* SbB4Br4 [P4/nnc]: r2SCAN+rVV10 net magnetic moment 0.00 μB/atom
* RbAlTiO4 [P-1]: r2SCAN+rVV10 net magnetic moment 0.00 μB/atom